Simulation summary

## Ga2ScN3 [Imm2, No. 44]
PBEsol results
electron band mass: 0.30 mₑ

## CdZnRb2OSe2 [Cm, No. 8]
SevenNet-l3i5 (machine-learned potential) results
incompressibility: 22 GPa

## cubic perovskite CaCsCl3 [Pm-3m, No. 221]
SCAN results
computed smallest valence-to-conduction band gap at the same k-point: 6.360 eV

## Bi2Ni2LaBa [P-3m1, No. 164]
SevenNet-l3i5 (machine-learned potential) results
lowest Γ-point phonon frequency excluding acoustic modes (imaginary reported as negative): 26.79 cm^-1